Q: What does DFT (r2SCAN) give for LuB (No. 11)?
A: The N(E) within ~0.4 eV of E_F is 0.535 states/eV per atom and the frequency of the highest optical mode at Γ in the computed cell is 940.7 cm⁻¹.

Q: What does DFT (r2SCAN) give for SrAu2GeS2Se2 (No. 5) (remark: doubtful: two programs disagree under PBEsol)?
A: The β angle of the conventional unit cell is 129.7 degrees.

Task: estimate the DFT-LDA result for NaAgS (No. 194).
Answer: volume per atom 18.9 Å³/atom

Q: What does WC give for NaInBr4 (I-4)?
A: The orientationally averaged effective hole mass (harmonic average) is 2.224 m_e.

Task: estimate the hybrid DFT (HSE06) result for Ti2SnN (No. 194).
Answer: volume per atom 14.3 Å³/atom

Task: estimate the DFT (r2SCAN) result for NiAuSn2 (No. 164).
Answer: E_form -0.20 eV atom⁻¹

Task: estimate the DFT (r2SCAN) result for Tl2AgIrCl6 (No. 164).
Answer: conduction-band effective mass 1.06 m_e

Q: What does hybrid DFT (HSE06) give for full-Heusler TaFe2Al (No. 225)?
A: The theoretical energy gap is 1.81 eV.